Calculated properties

At the r2SCAN+rVV10 level, pseudomorphic Ti on TiN(111) with a full monolayer of O on the next N sites (3 ML coverage) (remark: an idealized termination) shows a surface work function of 4.11 eV, a d_min between first-ML atoms and substrate O of 2.16 angstrom, an absolute Hirshfeld spin moment per atom of the top layer of 1.26 Bohr magnetons and an εd − EF (top layer) of 1.17 eV.

According to PBEsol ΔSCF on r2SCAN+rVV10 geometries, a Si atom (bonded to 4 F) of gaseous silicon tetrafluoride (SiF4) (isolated gas-phase molecule) has a Si 2p3/2 core ionization energy (vacuum-level reference, calibrated using one measured peak) of 111.59 eV and a ΔEB(Si 2p3/2) relative to Si bound to 4 H in SiH4(g) of 4.49 eV.

According to HSE06, B on Al's site next to O on N's site in wurtzite AlN [P63mc] (in its lowest form at each charge) (remark: not checked against measurements) has a relaxation volume in charge state 0 of -5.6 Å^3, a rate of change of formation energy with (001) in-plane biaxial tensile strain at charge 0 of 92 meV/%, a strain derivative of the defect formation energy for uniaxial stress along [100] (tensile strain positive), charge state 0, minimum over defect orientations of -8 meV/% and a dE_f/dε for uniaxial stress ∥ [100] (ε > 0 in tension, q = 0, max. over orientations) of 115 meV/%.

According to PBEsol, Al3Ni5 [Cmmm, No. 65] (r2SCAN-relaxed structure, c < a < b) has a ρ₀λ product along a (constant mean free path approximation) of 11.1 ×10⁻¹⁶ Ω m², a ρ₀λ product along b (constant mean free path approximation) of 17.1 ×10⁻¹⁶ Ω m², a c-axis ρ₀λ figure of merit in the constant-mean-free-path approximation of 10.8 ×10⁻¹⁶ Ω m² and a ρ×λ figure of merit (constant mean free path, from the isotropic average of the conductivity tensor) of 12.4 ×10⁻¹⁶ Ω m².

At the a collision-limit estimate on PBE0-D3(BJ) level, the gas-phase reaction LaCp2(NHtBu) → LaCp2 + NHtBu (remark: not checked against measurements) shows a log₁₀ of the upper-bound high-pressure-limit rate coefficient in s⁻¹ at 200 °C of -19.7, a log₁₀ of the upper-bound high-pressure-limit rate coefficient in s⁻¹ at 300 °C of -12.9 and a log₁₀ of the upper-bound high-pressure-limit rate coefficient in s⁻¹ at 400 °C of -8.1.

At the rev-vdW-DF2 level, MoOCl4* on H-precovered Mo(110), 5.3 H nm⁻² (cell cross-section 1.12 nm^2) (remark: this method missed its lab check on clean surfaces; an adsorbed state may be short-lived; it may split as it lands) shows an adsorption energy E_ads (negative = bound) of -5.84 eV and a shift in adsorption energy vs. the clean surface (positive if weaker) of 0.24 eV.

According to r2SCAN+rVV10 with HSE06 band edges, a boron-for-indium substitution in zinc-blende indium antimonide [F-43m, No. 216] (at the chemical-potential limit giving the lowest formation energy, Δμ(B) = 0 eV, Δμ(In) = -0.41 eV (elemental references)) (remark: an unsure finite-size correction; not checked against measurements) has a charge-state 0 formation energy (EF at the VB maximum) of 1.90 eV, a charge-state -1 formation energy (EF at the VB maximum) of 2.99 eV and a formation energy with the Fermi level at midgap of 1.90 eV.

At the RPBE on rescaled r2SCAN geometries level, a free-standing 1.23 nm diameter [2-1-10] nanowire of Os [P63/mmc] (23 atoms per repeat) (remark: functionals differ widely on its moments; its moments gain little, and may vanish with more k-points) shows a density of states at the Fermi level of 1.07 states/(eV atom).

According to r2SCAN-D4//ωB97X-D3(BJ), the gas-phase dissociation YCl2(NHMe) → YCl(NHMe) + Cl (remark: not checked against measurements) has a dissociation energy at 0 K of 5.40 eV.

At the one-shot HSE06 on r2SCAN+rVV10 orbitals and geometries level, a free-standing (101) film of 8 cation layers cut from polar orthorhombic (Pca21) HfO2 (polar axis c, with 5 H2O taken up on each face per 36 Å² cell) (remark: the same calculation in r2SCAN+rVV10 missed its lab check; includes the effect of the field from its faces' net charge; it may have no barrier to the lower form; only metastable) shows an integral adsorption energy per H2O, starting from the uncovered film (negative for exothermic uptake) of -1.050 eV.

According to r2SCAN on r2SCAN+rVV10 geometries, a surface O atom (bonded to 2 Ru, and to Si of the adsorbate; 0.6 Å above the adsorbate-free surface's top heavy atom) beside intact adsorbed SiCl2 on Ru(0001), with a quarter layer of O in hcp hollows (2×2) (coverage 0.99 per nm²) (remark: a bond of the surface opens) has a Bader charge on O in the ground state of -1.31 e and a Bader charge on core-ionised O, counting the hole's positive charge of -0.87 e.

At the r2SCAN-D4/SMD//B3LYP-D4 level, the aqueous cleavage of the Ge-O bond of Ge(OH)3-OSi(OH)3 (a cluster model of SiGe's oxide) by HF with H3O⁺ (3 further explicit waters, etchant at 1 mol/L, its parts already together, an alternative to the lowest path found, associative path) (remark: this method missed its lab check) shows a free energy of activation ΔG_act (25 °C, max. rise from reactants or any prior minimum) of 27.8 kJ/mol.

According to RPBE//rev-vdW-DF2, the reaction PF2* → PF* + F* on Rh(211) (remark: not checked against measurements) has a ΔrE for separately adsorbed species of -0.55 eV.

At the r2SCAN+rVV10 level, AlMe2Cl adsorbed on β-Si3N4(0001) with 6.0 F and 6.0 NH per nm² (coverage 0.67 per nm², intact) shows a min. d(Al–F), adsorbate Al to surface F of 1.97 angstrom, a min. d(H···Cl), H-bond with surface N-H as the donor of 2.59 angstrom and a largest change in aluminum-chlorine bond length on adsorption of 0.059 angstrom.

At the ωB97M-V//ωB97X-D3(BJ) level, the gas-phase dissociation HCOOMe⁻ (in loosely held pieces) → CH3OCO + H⁻ (parent molecule: methyl formate) (remark: not checked against measurements; the ion is at best metastable) shows an energy of dissociation at 0 K of 3.25 eV.

According to LAK with a full core hole on r2SCAN geometries, an O atom (neighbours Ga at 1.87 Å (which has 5 O), Ga at 1.96 Å (5 O), Ga at 1.97 Å (5 O)) in amorphous Ga2O3 (defect-free, quenched sample 2, 1 eV broadening, energy scale calibrated to ZnO's measured peak) (remark: such values missed their lab check; a learned potential made the glass) has an O K-edge XANES onset energy at σ = 0.25 Mb of 532.43 eV, an O K-edge absorption centroid position in the 528–548 eV window of 538.97 eV, a photon energy of the 1st of 4 absorption maxima at the oxygen K edge of 534.0 eV, an O K-edge NEXAFS peak energy (2nd peak out of 4) of 538.1 eV, an energy of the 3rd of 4 absorption maxima at the oxygen K edge of 540.4 eV and a location of the 4th of 4 maxima in the O K-edge absorption cross-section of 545.4 eV.

At the rev-vdW-DF2 level, Ni_Al in RhAl(110) (top surface layer, Al/Rh-terminated) (remark: this method missed its lab check on pure metals) shows a substitutional incorporation energy of Ni from its ferromagnetic elemental solid, with the displaced Al placed in solid Al of 2.34 eV and an impurity segregation energy, E(this site) − E(same site type 4.3 Å deep) of 0.16 eV.

According to LAK on r2SCAN geometries, a Ga atom (bonded to 6 O at 1.87 to 2.13 Å) in amorphous In-Ga oxide (In:Ga = 1:2) (defect-free, quenched sample 2) (remark: such values missed their lab check; a learned potential made the glass) has a C_Q (e²qQ/h) of ⁷¹Ga of -25.1 MHz.

At the rev-vdW-DF2 level, 3L MoSe2/WSe2/MoSe2 (AbA BcB CaC, bottom → top) (stacking listed bottom to top, anions in uppercase, layers strained to a common in-plane lattice constant) (remark: not checked against measurements) shows an E_VBM − E_vac (top side) of -5.252 eV and a conduction-band minimum (CBM) measured from the upper-surface vacuum level of -4.216 eV.

At the ωB97M(2)//PBE0-D3(BJ) level, the gas-phase reaction In(vinyl)3 → InH(vinyl)2 + C2H2 (remark: not checked against measurements) shows a heat of reaction at 298 K (ΔH, negative if exothermic) of 153.1 kJ/mol.

According to CCSD(T)//ωB97X-D3(BJ), the electron-induced heterolytic cleavage NFCl2 → NFCl⁺ + Cl⁻ in the gas phase (remark: not checked against measurements) has a thermochemical onset at 0 K of 8.63 eV.

At the HSE06 (relaxed in HSE06) level, amorphous indium gallium zinc oxide (In:Ga:Zn = 4:1:1 in atomic ratio) with interstitial oxygen (at a site where it rests at charge 0 as a peroxide ion, with O bonded to In at 2.12 Å, In at 2.29 Å, and O bonded to Ga at 2.07 Å, In at 2.17 Å, In at 2.49 Å, Fermi level at the conduction band minimum, against ½O2) (remark: a learned potential made the glass; not checked against measurements, and a related check on crystals missed; one site in one model; includes a lasting rearrangement of the glass) shows a formation energy in charge state -2 of -0.97 eV.

At the r2SCAN-D4//PBE0-D3(BJ) level, the gas-phase reaction PtHMe(cod) → Pt(cod) + CH4 (cod: 1,5-cyclooctadiene) (remark: not checked against measurements) shows a heat of reaction at 298 K (ΔH, negative if exothermic) of 182.2 kJ/mol.

At the rev-vdW-DF2 level, an adsorbed C atom on CoSi2(111) with Si termination (C at its most stable site, 2.0 atoms/nm²) shows a greatest distance moved by a host atom of 0.53 angstrom and an E_strain(host) of 1.30 eV.